First-principles data

Formula, Space group, System, Method, Result
breithauptite (NiSb), P63/mmc, "(0001) in-plane biaxial strain of +1.5%, no out-of-plane cell relaxation", GGA-PBE, mean nearest-neighbour distance 2.620 Å; shortest Sb nearest-neighbour distance 2.660 Å; longest Sb–X distance (X = first-shell neighbor) 2.660 Å
HfZrO4, C2/m, "+1% biaxial strain in the (010) plane, other dimensions held", GGA-PBE, mean nearest-neighbour distance 2.217 Å; shortest Hf nearest-neighbour distance 2.215 Å; longest Hf–X distance (X = first-shell neighbor) 2.230 Å
GdLiAl3, I4mm, lattice fixed to that of GdCuAl3, GGA-PBEsol, mean nearest-neighbour distance 2.537 Å; ⟨d⟩ from the Li site to its 5 NNs 2.433 Å
In5GaP6, P3m1, "uniaxial ε_[0001] = +1.5%, ε⊥ = 0", GGA-PBEsol, mean nearest-neighbour distance 2.506 Å; shortest Ga nearest-neighbour distance 2.373 Å; longest Ga–X distance (X = first-shell neighbor) 2.477 Å